La₆GeAs₃S₂ in P1̄, Al-on-As substitution (site 2 of 2), 1 out of 9 by DFT (r2SCAN) => substitution energy E_sub 4.20 eV
Mg₄Y₅Zn intermetallic in P4/mmm by r2SCAN+SOC (remark: doubtful: it includes the strain energy of another functional's geometry) => formation energy -0.18 eV/atom
IrRh₄ intermetallic, (110)-oriented film, t_film ≈ 8 Å, surface ∥ parent {210}_cubic by hybrid DFT (HSE06) => calculated E_gap 0.00 eV
Co₃Al₄ intermetallic in R3m, (112̄0) facet, slab thickness = 4.1 Å by hybrid DFT (HSE06) (remark: doubtful) => work function φ 4.25 eV
Zr₂AgIn intermetallic in P4/mmm, (110) facet, slab thickness = 4.4 Å by vdW-DF-C09 => work function φ 3.68 eV
strontium platinum aluminum germanide Sr₂Pt₄AlGe₃ in P4̄m2, neutral vacancy on the Ge sublattice (5-fold site), periodic cell with 30 atoms by DFT-PBEsol => average DOS within approximately ±0.4 eV of the Fermi level 0.510 states/eV per atom
zirconium niobium iron phosphide ZrNbFe₂P₂ in Pmn2₁ by DFT (r2SCAN) => formation energy -0.87 eV/atom
Mg₂Zn₄Se₃Te₃ in Cm, I-on-Te substitution (next to 4 Zn), 1 out of 9 by DFT (r2SCAN) => lattice parameter a 15.73 angstrom, lattice parameter b 4.289 angstrom, lattice constant c 10.14 angstrom, mean dopant-site bond length (CN = 4) 2.948 angstrom, change in cell volume per atom 1.741 %
molybdenum tungsten nitride Mo₇WN₈ in C2/m by DFT-PBEsol => volume 9.8 A^3/atom
Ti3Ru2Sn3 in P-62m by r2SCAN+SOC => average DOS within approximately ±0.4 eV of the Fermi level 0.519 states/eV per atom
Sr₂Pt₃PdAl₄ intermetallic in P4̄m2, neutral Al antisite on the Pt site (4-fold site), pure-element reservoirs, 30-atom supercell by r2SCAN+D3(BJ) => formation energy 2.09 eV
matlockite-type BaFCl in P4/nmm, neutral F vacancy, 24-atom cell, from the pure elements by DFT-PBEsol => formation energy 6.33 eV
MgZr₃Rh₄ intermetallic in R3̄m by DFT (r2SCAN) => lattice parameter a 4.595 angstrom, lattice constant c 22.47 angstrom, D_calc 8.604 g/cm^3, avg. NN distance r_NN 2.758 angstrom, shortest interatomic distance 2.717 angstrom
Ir₄SbAs₃S₄ in R3 by DFT-PBEsol => conduction-band effective mass 0.54 m_0
Sr₂Pd₃AuGa₄ intermetallic in P4̄m2, Li-on-Ga substitution (site 1 of 3), 1 out of 16 by HSE03 => average DOS within approximately ±0.4 eV of the Fermi level 0.430 states/eV per atom
CuBS₂ in I4̄2d, Al-on-B substitution, 1 out of 10 by hybrid DFT (HSE06) (remark: doubtful: it includes the strain energy of another functional's geometry) => substitution energy E_sub -1.62 eV
Sn₂AsTe in P3̄m1, P-on-Te substitution (site 2 of 2), 1 out of 9 by hybrid DFT (HSE06) => average DOS within approximately ±0.4 eV of the Fermi level 0.395 states/eV per atom
In₈PAs₆Sb in Cm, neutral vacancy on the As sublattice (site 4 of 6), periodic cell with 32 atoms by DFT (r2SCAN) => mean radial displacement of the defect's first coordination shell (positive outward) -0.132 angstrom, largest host-atom relaxation distance 0.681 angstrom
TiNbCN in I4₁md, (110) facet, slab thickness = 6.1 Å by DFT-PBEsol => specific surface energy 3.23 J m-2
Co₂Pt₂Ni₃ intermetallic in C2/m, (100) facet, slab thickness = 8.0 Å by BEEF-vdW => average DOS within approximately ±0.2 eV of the Fermi level 1.262 states/eV per atom, spin polarisation in the vicinity of the Fermi level -73.76 %, largest atomic spin magnetic moment 1.945 μ_B
pyrite-type zinc peroxide by DFT (r2SCAN) => volume 9.7 A^3/atom
Mg₈Si₃Ge in Pm3̄m by PET-OMat-S (machine-learned potential) => bulk modulus 62 GPa
phenacite-type germanium nitride by DFT (r2SCAN) => lattice parameter a 8.051 angstrom, lattice constant c 3.083 angstrom [measured: a = 8.032, c = 3.078 Å (β)]
Mo3WSe4S4 in Cm by evGW0@r2SCAN => calculated E_gap 1.34 eV